Calculated properties

- chalcopyrite BeGeN2: PBEsol elastic Debye temperature 850.9 K
- ZrCuAl2 (P4/mmm): HSE06 elastic Debye temperature 493.3 K
- Ta4CN3 (Pm): PBEsol elastic Debye temperature 375.0 K
- ZrVMo (P3m1): PBEsol elastic Debye temperature 277.7 K